When cooperite (PtS) (-0.75% biaxial strain in the (001) plane) is calculated with r2SCAN, the E(ε) − E(0) is 1.177 meV/atom and the half-trace of the in-plane stress tensor (compression negative) is -1.299 GPa.
When TaCo6Cu in P4/mmm (+2% uniaxial strain along [001]) is calculated with MACE-MPA-0 (machine-learned potential), the E(ε) − E(0) is 1.903 meV/atom and the uniaxial stress σ (positive in tension) is 2.890 GPa.
We ran r2SCAN on WTiSn2Se8 in C2/m (-0.5% biaxial strain in the (001) plane) and found that its E(ε) − E(0) is 0.309 meV/atom and its half-trace of the in-plane stress tensor (compression negative) is -0.363 GPa.
When CsPdO6Br in P312 (+2.25% biaxial strain in the (11-20) plane) is calculated with vdW-DF-cx, the E(ε) − E(0) is 4.606 meV/atom and the half-trace of the in-plane stress tensor (compression negative) is 2.056 GPa.
When Gd2CuO4 in I4/mmm (-1.6% uniaxial strain along [100]) is calculated with MACE-MPA-0 (machine-learned potential), the E(ε) − E(0) is 2.057 meV/atom and the uniaxial stress σ (positive in tension) is -3.197 GPa.
When Mg3CdF8 in Cmmm (+3% biaxial strain in the (100) plane, other dimensions held) is calculated with PBEsol, the E(ε) − E(0) is 13.18 meV/atom and the half-trace of the in-plane stress tensor (compression negative) is 6.175 GPa.
When Rb2Al2PbSn in P4mm (+4.5% shear strain between [110] and [001]) is calculated with vdW-DF-C09, the E(ε) − E(0) is 1.796 meV/atom and the shear stress σs is 0.402 GPa.
When Ag2HgSnSe4 in Pmn21 (-2% uniaxial strain along [001]) is calculated with r2SCAN, the E(ε) − E(0) is 1.969 meV/atom and the uniaxial stress σ (positive in tension) is -1.092 GPa.
When AgBi3S5 in C2/m (+3% biaxial strain in the (100) plane, other dimensions held) is calculated with PET-MAD-S 1.6 (machine-learned potential), the E(ε) − E(0) is 12.56 meV/atom and the half-trace of the in-plane stress tensor (compression negative) is 2.487 GPa.
We ran PBEsol on ThBi in R-3m (+2% uniaxial strain along [0001], other dimensions held) (remark: doubtful) and found that its E(ε) − E(0) is 4.889 meV/atom.
We ran GFN1-xTB (tight binding) on Pb6CdSTe6 in R3m (-1% biaxial strain in the (0001) plane) and found that its E(ε) − E(0) is 1.068 meV/atom and its half-trace of the in-plane stress tensor (compression negative) is -0.658 GPa.
We ran r2SCAN on Al7PSb6 in I-4m2 (+0.5% uniaxial strain along [100]) and found that its E(ε) − E(0) is 0.206 meV/atom and its uniaxial stress σ (positive in tension) is 0.459 GPa.